DFT results

Calculations on the tetragonal K2MgH4(001)/cubic BaSnO3(100) heterojunction, lattice match 3 with r²SCAN+rVV10 with HSE06 band edges yield a valence band offset (K2MgH4 relative to BaSnO3) of -0.424 eV and a conduction band offset (K2MgH4 relative to BaSnO3) of 1.60 eV.

With r²SCAN+rVV10, we obtain for cubic V3Si(100)/rhombohedral BaSnF6(01-12) a minimum atom–atom distance between film and substrate of 1.98 angstrom and an interface dipole Δ of 0.369 eV.

Calculations on P63mc CuI(11-20) on I-42d CuGaSe2(101) with r²SCAN+rVV10 with HSE06 band edges yield a valence band offset (CuI relative to CuGaSe2) of 0.125 eV and a conduction band offset (CuI relative to CuGaSe2) of 1.35 eV.

With DFT (r2SCAN), we obtain for Zr2IrZn intermetallic in Fm-3m a K_0 of 156 GPa.